RuNiGaSi [Pmmm] was studied in DFT-PBEsol, where its formation energy per atom equals -0.4 eV atom⁻¹. Within DFT (LDA), orthorhombic Ca₂MgRh₂ [Immm] (remark: doubtful: it includes the strain energy of another functional's geometry) is found to have a formation energy per atom of -0.4 eV atom⁻¹. Within RPA@r2SCAN, hexagonal Au₂CdScSi₂ [P6̄m2] is found to have a formation energy per atom of -0.4 eV atom⁻¹. cubic OsPdSb [F4̄3m] was studied in RPA@r2SCAN, where its formation energy per atom equals 0.3 eV atom⁻¹. Within SCAN, tetragonal NbRh₃V₂ [P4/mmm] is found to have a formation energy per atom of -0.5 eV atom⁻¹. monoclinic Al₂AsPSe₈ [C2] was studied in SevenNet-0+D3(BJ) (machine-learned potential), where its formation energy per atom equals -0.3 eV atom⁻¹. Within DFT-HSE06, K2Au2ICl3 [Cm] (remark: doubtful: it includes the strain energy of another functional's geometry) is found to have a formation energy per atom of -1.1 eV atom⁻¹. hexagonal CHfSbTi [P6₃mc] was studied in DFT-r2SCAN, where its formation energy per atom equals -0.8 eV atom⁻¹. tetragonal MnGa₂S₄ (manganese thiogallate) [I4̄] was studied in DFT-HSE06, where its formation energy per atom equals -0.9 eV atom⁻¹. Au4Cu2Ga [I4/mmm] was studied in PET-OMat-S (machine-learned potential) (remark: doubtful: it relaxed to a cell whose proportions differ from the given one's by over 8%), where its formation energy per atom equals -0.1 eV atom⁻¹. Within DFT-r2SCAN, tetragonal GeNb₂SiTa₂ [P4mm] is found to have a formation energy per atom of -0.4 eV atom⁻¹. monoclinic SSeTe₂Zr₂ [Pm] was studied in HSE06+D3(BJ), where its formation energy per atom equals -1.4 eV atom⁻¹. Within DFT-r2SCAN, tetragonal NiRuTa₂ [P4/mmm] is found to have a formation energy per atom of -0.2 eV atom⁻¹. Within WC, trigonal Cd₅Mg₃S₅Te₃ [P3m1] (remark: doubtful: it includes the strain energy of another functional's geometry) is found to have a formation energy per atom of -0.7 eV atom⁻¹. Within r2SCAN+SOC, NbSe2IBr [P-1] (remark: doubtful: it includes the strain energy of another functional's geometry) is found to have a formation energy per atom of -0.9 eV atom⁻¹. Within SOGGA11, monoclinic Pb₂SSeSn₂Te₂ [Pm] is found to have a formation energy per atom of -0.4 eV atom⁻¹. trigonal N₅Nb₂Ti₂V [P3m1] was studied in rSCAN (remark: doubtful: it includes the strain energy of another functional's geometry), where its formation energy per atom equals -1.5 eV atom⁻¹. Within DFT-r2SCAN, CdRh2In [Fm-3m] is found to have a formation energy per atom of -0.4 eV atom⁻¹. Within DFT-HSE06, AgGa2SbSe2 [I-4m2] (remark: doubtful: it includes the strain energy of another functional's geometry) is found to have a formation energy per atom of -0.4 eV atom⁻¹. monoclinic LaTaO₄ (lanthanum tantalate) [C2/c] was studied in DFT-HSE06, where its formation energy per atom equals -3.4 eV atom⁻¹. trigonal OSc₆ [P3̄1m] was studied in DFT (LDA) (remark: doubtful: it includes the strain energy of another functional's geometry), where its formation energy per atom equals -1.0 eV atom⁻¹. rhombohedral CaHfSb₂ [R3m] was studied in MACE-MPA-0 (machine-learned potential), where its formation energy per atom equals -0.7 eV atom⁻¹. Within DFT-PBEsol, orthorhombic AlBGaP₃ [C222₁] is found to have a formation energy per atom of -0.4 eV atom⁻¹. Within DFT-r2SCAN, NaZr2AsTe2 [R-3m] is found to have a formation energy per atom of -1.2 eV atom⁻¹. Within r2SCAN-L, cubic Cu₄LiY [F4̄3m] is found to have a formation energy per atom of -0.2 eV atom⁻¹. Within SevenNet-0 (machine-learned potential), cubic Co₄Nb₃Si₄Ta [P4̄3m] is found to have a formation energy per atom of -0.5 eV atom⁻¹. rhombohedral GeS₃Sb [R3̄] was studied in SevenNet-l3i5+D3(BJ) (machine-learned potential), where its formation energy per atom equals -0.4 eV atom⁻¹. Within vdW-DF2, orthorhombic CNbSiTi [Pmm2] is found to have a formation energy per atom of -0.2 eV atom⁻¹. orthorhombic As₂BaCu₄ [Cmmm] was studied in DFT-r2SCAN, where its formation energy per atom equals -0.4 eV atom⁻¹. tetragonal Ag₂MgSiTe₄ [I4̄] was studied in PET-MAD-S 1.6 (machine-learned potential), where its formation energy per atom equals -0.4 eV atom⁻¹. hexagonal AgCsSe [P6₃/mmc] was studied in DFT-r2SCAN, where its formation energy per atom equals -0.8 eV atom⁻¹. orthorhombic Al₃NbTi₂ [Cmmm] was studied in r2SCAN+SOC, where its formation energy per atom equals -0.4 eV atom⁻¹.